First-principles data

* Ba2ZnIn, film, in (110) orientation,, ~14 Å thick, outermost Ba replaced by Ca: PBEsol theoretical E_gap 0.00 eV
* K2HfH6 (P-62m), rubidium incorporated on the potassium sublattice, doped with 8.33% rubidium: r2SCAN+SOC theoretical widest band gap in the vicinity of the Fermi level 4.130 eV, theoretical HOMO-LUMO energy gap ΔE_HL 4.130 eV
* stannite-type Ag2ZnSnS4, copper incorporated on the silver sublattice, 1/8 substitution: PBEsol ΔE_sub -0.35 eV
* Cu3In (I4/mmm), (100) surface, 5.7 Å film: r²SCAN theoretical E_gap 0.00 eV